Computed values

| formula | system | theory | remark | result |
|---|---|---|---|---|
| surface reaction PF(ads) → F(ads) + P(ads) on Si-terminated Mo5Si3(110) | - | RPBE//rev-vdW-DF2 | - | forward activation barrier from the adsorbed reactant 0.26 eV |
| the reaction HCOOH* → HCO* + OH* on Rh(211) precovered with 2.8 CH2CHCH2 per nm² | 1.07 nm² cell | r2SCAN+rVV10//rev-vdW-DF2 | the same calculation in rev-vdW-DF2 missed its lab check on clean surfaces' barriers; the layer rearranges into a higher form than its reference, and a lower one may exist; the slab's lower magnetic state isn't used | forward activation barrier from the adsorbed reactant 0.52 eV; ΔΔE_TS (covered − clean, each vs. gas phase) 0.31 eV |
| the reaction AlH(CH3)2* → AlH(CH3)* + CH3* on Al-terminated θ-CuAl2(001) precovered with 2.2 hfac per nm² | 1.83 nm² cell, hfac: hexafluoroacetylacetonate | RPBE//rev-vdW-DF2 | the layer rearranges into a lower form than its reference; counts from the reactant's rearranged layer; the search may have missed a lower arrangement of the layer | forward activation barrier from the adsorbed reactant 0.40 eV |
| surface reaction CH3OH_ads → CH3O_ads + H_ads on Ir(111) with 7.8 × 10¹⁴ cm⁻² of preadsorbed CO | supercell area of 1.03 nm² | optB88-vdW//rev-vdW-DF2 | the same calculation in rev-vdW-DF2 missed its lab check on clean surfaces' barriers; the layer rearranges into a higher form than its reference, and a lower one may exist | forward activation barrier from the adsorbed reactant 0.81 eV; activation energy of the reverse reaction from the separately adsorbed products 0.60 eV; transition-state energy referenced to the vapour-phase reactant 0.35 eV; ΔΔE_TS (covered − clean, each vs. gas phase) 0.34 eV |
| CH3OH* dissociation into CH2OH* + H* on the Ru(10-15) surface at an acac coverage of 1.8 nm⁻² | 1.69 nm² cell, acac: acetylacetonate | optB88-vdW//rev-vdW-DF2 | the same calculation in rev-vdW-DF2 missed its lab check on clean surfaces' barriers | forward activation barrier from the adsorbed reactant 0.97 eV; activation energy of the reverse reaction from the separately adsorbed products 1.14 eV |
| transfer of the acetylacetonate ligand from adsorbed Al(CH3CH(CH2)CH3)2(acac) to the Al/Ru-terminated RuAl(110) surface to leave adsorbed Al(CH3CH(CH2)CH3)2 | acac: acetylacetonate | r2SCAN+rVV10//rev-vdW-DF2 | the same calculation in rev-vdW-DF2 missed its lab check; the barrier may be too low, as DFT didn't follow the whole path; DFT didn't follow the whole path; the slab's lower magnetic state isn't used | forward activation barrier from the adsorbed reactant 1.19 eV; transition-state energy referenced to the vapour-phase reactant -1.72 eV |
| Al(CH3)2ClF* → Al(CH3)2Cl* + F* on the Al-terminated D0₂₃ ZrAl3(110) surface | - | optB88-vdW//rev-vdW-DF2 | the same calculation in rev-vdW-DF2 missed its lab check | forward activation barrier from the adsorbed reactant 0.99 eV |
| elementary step NiCl2* → NiCl* + Cl* on NiAl(110) (Al/Ni termination, CH3 precoverage 7.5 nm⁻²) | supercell area of 0.94 nm² | r2SCAN+rVV10//rev-vdW-DF2 | the same calculation in rev-vdW-DF2 missed its lab check on clean surfaces' barriers; the layer rearranges into a higher form than its reference, and a lower one may exist; the layer has a lower arrangement that the search missed; the saddle has no imaginary mode on a rigid slab; the barrier may be too low, as DFT didn't follow the whole path | forward activation barrier from the adsorbed reactant 0.57 eV |